| formula | case | theory | remark | shortest bond from adsorbate N to surface Hf [Å] | shortest bond from adsorbate Sn to surface O [Å] | shortest hydrogen bond (N-H···N, from the surface's H to the acceptor) [Å] | largest change in Sn-N bond length on adsorption [Å] | largest change in C-N bond length on adsorption [Å] | largest change in C-H bond length on adsorption [Å] |
|---|---|---|---|---|---|---|---|---|---|
| Sn(NMe2)4 adsorbed on aminated monoclinic HfO2(001), with 3.8 bridging NH2 and 3.8 bridging OH per nm² | 0.95 intact molecules per nm² | r2SCAN+rVV10 | the surface is metastable, as it has a lower form; at best metastable, as a reacted form is lower in r2SCAN+rVV10 | 2.52 | 2.17 | 2.20 | 0.193 | 0.028 | -0.012 |